Crystal, Space group, Case, Theory, Result
PrCo2In, Pmma, (001) surface, RPBE, RPBE-calculated adsorption energy E_ads for CH3 0.93 eV
CrMn2SnC(0 0 1) slab, "P4/mmm, #123", -, RPBE, RPBE-calculated adsorption energy E_ads for CH3 1.16 eV
orthorhombic RhGe(0 1 1) slab, -, -, RPBE, RPBE-calculated adsorption energy E_ads for CH3 0.56 eV
SmPd2Au3(1 1 0) slab, "C222_1, #20", -, RPBE, RPBE-calculated adsorption energy E_ads for CH3 0.65 eV; carbon adsorption energy calculated with the RPBE functional 3.92 eV; RPBE ΔΔE_ads (C − CH3) 3.27 eV
MgIrSn, F-43m, (111) surface, RPBE, RPBE-calculated adsorption energy E_ads for CH3 0.86 eV
AcIrInSn2, P4/nmm, (101) surface, RPBE, RPBE-calculated adsorption energy E_ads for CH3 0.84 eV
MgCuGe, P4/nmm, (100) surface, RPBE, RPBE-calculated adsorption energy E_ads for CH3 0.79 eV